DFT results

Sr2SnO4 in Cmce, (110) surface, 10.4 Å film by HSE06 -> γ_surf 1.22 J/m^2
Ca5Zn4Ga in P4/mmm, (101) surface, 14.2 Å film by vdW-DF (remark: doubtful: it includes the strain energy of another functional's geometry) -> γ_surf 1.07 J/m^2
LaAu₄ in I4/mmm, (001) facet, 7.2 Å thick film by PET-OMat-S (machine-learned potential) -> γ_surf 0.70 J/m^2
CdSiPAs in Cc, (010) facet, 12.2 Å thick film by PBEsol -> γ_surf 0.70 J/m^2
Ta₃Se₄ in P6₃/m, (0001) facet, 8.5 Å thick film by r²SCAN -> γ_surf 1.07 J/m^2
SrHN in I4mm, (110) facet, 10.6 Å thick film by r²SCAN -> γ_surf 0.27 J/m^2
W₈Ru in I4/mmm, (110) facet, 13.3 Å thick film by r²SCAN -> γ_surf 3.55 J/m^2
NbP₂ (niobium diphosphide) in C2/m, (010) facet, 9.7 Å thick film by r²SCAN -> γ_surf 1.90 J/m^2
CaHSBr in P6₃mc, (112̄0) facet, 8.7 Å thick film by HSE06 -> γ_surf 0.29 J/m^2
Ba2SeTe in Pmmn, (100) surface, 11.9 Å film by SevenNet-l3i5+D3(BJ) (machine-learned potential) -> γ_surf 0.65 J/m^2
MgZr₃ in R3̄m, (112̄0) facet, 12.7 Å thick film by EAM (force field) -> γ_surf 1.41 J/m^2
LaBiTe in Pnma, (100) facet, 12.0 Å thick film by r²SCAN -> γ_surf 1.00 J/m^2
IrPTe in P2₁/c, (001) facet, 6.0 Å thick film by N12-SX (remark: doubtful: it includes the strain energy of another functional's geometry) -> γ_surf 1.15 J/m^2
Ba2SrMg in P4mm, (110) surface, 15.0 Å film by MACE-MPA-0 (machine-learned potential) -> γ_surf 0.31 J/m^2
BaMgF₄ (barium magnesium fluoride) in Cmcm, (010) facet, 14.4 Å thick film by HSE06 -> γ_surf 0.27 J/m^2
AuAl in P4/nmm, (001) facet, 10.5 Å thick film by r²SCAN -> γ_surf 0.92 J/m^2
AgCd2AlSe4 in I-42m, (100) surface, 9.0 Å film by LDA (remark: doubtful: it includes the strain energy of another functional's geometry) -> γ_surf 0.68 J/m^2
TaCu₂Al in P4/mmm, (110) facet, 8.1 Å thick film by r²SCAN -> γ_surf 1.97 J/m^2
ordered Rb₀.₅Na₀.₅HgBr₃ in R3̄, (112̄0) facet, 10.7 Å thick film by PBEsol (remark: doubtful: the cells may differ in a second way, such as a distortion that only some of them made, so their differences needn't come from the stated change) -> γ_surf 0.09 J/m^2
Au₄Cu in I4/mmm, (110) facet, 8.1 Å thick film by rev-vdW-DF2 (remark: doubtful: it includes the strain energy of another functional's geometry) -> γ_surf 1.30 J/m^2; vs experiment: Cu0.2Au0.8 (alloy): mean surface energy = 1.14 J/m² (1123 K)
CaBe₂P₂ in P3̄m1, (112̄0) facet, 9.3 Å thick film by rSCAN (remark: doubtful: it includes the strain energy of another functional's geometry) -> γ_surf 0.80 J/m^2
Cu₂GeSSe₂ in Imm2, (010) facet, 11.5 Å thick film by r²SCAN (remark: doubtful: it includes the strain energy of another functional's geometry) -> γ_surf 0.29 J/m^2
Pb₃O₄ (red lead) in Pbam, (100) facet, 13.6 Å thick film by PBEsol -> γ_surf 0.30 J/m^2
V₃W₅ in P4/mmm, (110) facet, 10.9 Å thick film by r2SCAN+SOC (remark: doubtful: it includes the strain energy of another functional's geometry) -> γ_surf 3.31 J/m^2